Computed values

Calculations on diffusion of the pair of substitutional Cl and a vacancy on Ru sites along the Σ9 (221)[1-10] symmetric tilt grain boundary in CsCl-type RuAl with r2SCAN (remark: not checked against measurements) yield a defect formation energy at the boundary minus that of the same defect in bulk RuAl of -2.97 eV.